Crystal & Case & Method & Remark & Result \\
\hline
a 6-layer stack of MoS2 in AbA BcB CaC BcB CaC BcB stacking & sites lettered from the bottom, anions in capitals & r²SCAN+rVV10 & not checked against measurements & contribution of layer 5 from the bottom to the conduction band minimum 0.00 %; contribution of layer 6 from the bottom to the conduction band minimum 0.00 % \\
Ru monomer at an A step (square microfacet) on Hf(0001) & - & transition-state theory on RPBE with PBEsol's prefactor & the same calculation in r2SCAN+rVV10 missed its lab check on barriers; the program warned about an electronic state; the slab's magnetism may be an artefact; the prefactor is assumed, and may be tenfold off & hop frequency per pathway for crossing the descending step at 25 °C 2.8 s⁻¹; hop frequency per pathway for crossing the descending step at 100 °C 730 s⁻¹; hop frequency per pathway for crossing the descending step at 250 °C 430000 s⁻¹; hop frequency per pathway for crossing the descending step at 400 °C 1.4e+07 s⁻¹ \\